DFT results

* the reaction MoO2(NH)Br* + H* → MoO2(NH)* + HBr* on Mo/N-terminated β-Mo2N(001): harmonic transition-state theory on r²SCAN+rVV10//rev-vdW-DF2 (remark: the same calculation in rev-vdW-DF2 missed its lab check on barriers; only an estimate, as no saddle converged) log10 of the reverse rate coefficient in s⁻¹ per surface site at 300 °C, for unit coverages of the reacting species 7.5
* ferroelectric orthorhombic hafnium oxide, O-site vacancy (V_O), oxygen site having 4 hafnium neighbours, mean distance 2.18 Å, excess of spin-up over spin-down worth 1 μB at charge -1 and 0 μB at charge -2: r²SCAN (remark: this method missed its lab check) ε(−/2−) − E_v 4.71 eV, E_c − ε(−/2−) 0.23 eV
* beta-silicon nitride [P6₃/m, no. 176], C–vacancy complex (C_N–V_N), charge +1, spin 1/2, on the N site with 3 Si at a mean 1.74 Å and the N site with 3 Si at a mean 1.74 Å, about C1 symmetry, nucleus: Si with 3 N at 1.73 to 1.75 Å and 1 C at 1.82 Å, 1.82 Å from the atom with the most spin: HSE (remark: this charge is never the stable one) atomic spin population (Voronoi partitioning) 0.017 electrons, s-projected spin magnetization within the atom's PAW sphere -0.004 electrons, site-projected net spin of p character (PAW sphere) -0.006 electrons, N_d↑ − N_d↓ in the atom's PAW sphere 0.011 electrons
* bare Ir(111) slab, C atom (bonded to 3 H and Ga; C-Ga 2.00 Å) of intact adsorbed GaMe3, θ = 0.98 nm⁻²: RPBE ΔSCF on r²SCAN+rVV10 geometries (remark: its lab check passed, but had no case like this; at best metastable, as a reacted form is lower) binding energy of the C 1s photoemission line (zero at the Fermi level, calibrated using one measured line) 283.22 eV
* amorphous phase of In-Ga-Zn-O with 1:1:4 cation stoichiometry, O atom (bonded to 1 Ga and 2 Zn; 3.59 Å from the defect) at an O vacancy holding one H (charge +1; as H on metal; the missing O was bonded to 1 In and 3 Zn; nearest metals Zn at 1.7 Å, Zn at 1.9 Å, In at 2.2 Å, Zn at 2.5 Å and Ga at 3.6 Å): LAK on r²SCAN geometries (remark: such values missed their lab check; a learned potential made the glass; the sign means little, as η is near 1) ¹⁷O QCC (C_Q) -4.41 MHz
* gas-phase dissociative electron attachment e⁻ + GeMe3(OiPr) → GeMe3⁻ + OiPr: PBE0-D3(BJ)//ωB97X-D3(BJ) (remark: not checked against measurements) thermochemical threshold at 0 K 2.77 eV
* atomic Ni adsorbed on Al/Ni-terminated NiAl(110) precovered with 6.4 Al(CH3) per nm², 0.94 nm² cell: r²SCAN+rVV10//rev-vdW-DF2 (remark: the same calculation in rev-vdW-DF2 missed its lab check on clean surfaces) formation energy, Ni(s) reference -0.46 eV, change in adsorption energy relative to the clean surface (positive = weaker binding) -1.66 eV
* a-InGaZnO₄ at a low density of 4.75 g/cm³, H atom (neighbours Ga at 1.67 Å (which has 3 O), In at 1.99 Å (4 O); nearest O at 2.66 and 2.67 Å) at an O vacancy holding one H (charge +1; as H on metal; the missing O was bonded to 2 In and 1 Ga; nearest metals Ga at 1.9 Å, In at 2.1 Å, In at 2.5 Å, Ga at 3.3 Å and In at 3.7 Å): LAK on r²SCAN geometries (remark: such values missed their lab check, which had only other elements; a learned potential made the glass) C_Q(²H) 0.064 MHz, η_Q 0.37
* hafnium nitride [Fm3̄m, no. 225], [100] tensile deformation with full transverse and shear relaxation: r²SCAN (remark: past the first instability in r2SCAN) strain perpendicular to both the pulling direction and [010] at 8.8% axial extension -1.2 %, strain perpendicular to both the pulling direction and [010] at 10% axial extension -1.4 %, strain perpendicular to both the pulling direction and [010] at 11% axial extension -1.6 %, strain perpendicular to both the pulling direction and [010] at 12.5% axial extension -1.8 %, strain perpendicular to both the pulling direction and [010] at 15% axial extension -2.1 %
* SiH₃OC(CH₃)(CHC(CH₃)(O))(ads) → acac(ads) + SiH₃(ads) on NiSi(111) (Ni/Si-terminated), acac: acetylacetonate: harmonic transition-state theory on r²SCAN+rVV10//rev-vdW-DF2 (remark: the same calculation in rev-vdW-DF2 missed its lab check on barriers; a lower, chelated state may have been missed) log10(k_1/s⁻¹), forward step, T = 200 °C 10.0, log10(k_1/s⁻¹), forward step, T = 300 °C 10.4, log10(k_1/s⁻¹), forward step, T = 400 °C 10.7
* Zn in place of one Ru atom in the top plane of the Ru(0001) surface: rev-vdW-DF2 vertical offset of Zn above the highest atoms of the clean substrate 0.27 Å, Zn displacement from the ideal lattice site 0.27 Å, nearest Zn–Ru separation 2.77 Å, Bader net atomic charge Q(Zn) 0.20 e, Δr_max (host atoms) 0.05 Å
* TiCl₄ on bare beta-Ga₂O₃(010), molecularly adsorbed at 0.73 per nm²: RPA@PBEsol//r²SCAN+rVV10 (remark: not checked against measurements; partly dissociated, with a bond stretched by over 18%; the surface is metastable, as it has a lower form; a bond of the surface opens) electronic adsorption energy ΔE_ads, exothermic negative -3.07 eV
* CH₂NC* → CH₂* + CN* on Cu(111): harmonic transition-state theory on r²SCAN+rVV10//rev-vdW-DF2 (remark: the same calculation in rev-vdW-DF2 missed its lab check on barriers) log10(k_1/s⁻¹), forward step, T = 200 °C 3.4, log10(k_1/s⁻¹), forward step, T = 300 °C 5.0, log10(k_1/s⁻¹), forward step, T = 400 °C 6.2, log10 of the reverse rate coefficient in s⁻¹ per surface site at 300 °C, for unit coverages of the reacting species 3.7
* BuOH adsorbed on amorphous SiO2 with 4.1 F per nm², molecularly adsorbed at 0.69 per nm²: r²SCAN+rVV10 (remark: one small patch, and a learned potential made the glass; the surface is metastable, as it has a lower form) surface deformation energy 0.03 eV, distortion energy of the adsorbate, E_dist,ads 0.05 eV, interaction energy (E_int) of the distorted fragments, adsorbate and surface -0.74 eV, E_c^nl contribution to E_ads -0.44 eV
* amorphous phase of In-Ga-Zn-O with 3:2:1 cation stoichiometry, O atom (bonded to 2 In and 1 Ga; 2.70 Å from the defect) at an O vacancy (charge 0; the missing O was bonded to 2 In and 1 Ga; nearest metals In at 1.8 Å, In at 2.3 Å, Ga at 2.6 Å, Ga at 3.0 Å and Ga at 3.3 Å): LAK on r²SCAN geometries (remark: such values missed their lab check; a learned potential made the glass; it may ionize in a larger cell) ¹⁷O QCC (C_Q) 6.15 MHz
* P at the grain boundary of a Σ3 (112)[11̄0] symmetric tilt bicrystal of fcc Rh, at interstitial sites, 2.83 atoms nm⁻² of solute: PBEsol + Landauer transport (remark: the same calculation in r2SCAN missed its lab check on pure metals' clean boundaries; may not be converged) solute-induced increase in specific grain boundary resistance -0.023 fΩ m², Sharvin-corrected specific resistance 0.362 fΩ m², average electron reflection coefficient 45.4 %, Landauer conductance per unit cross-sectional area 1.254 ×10¹⁵ S/m²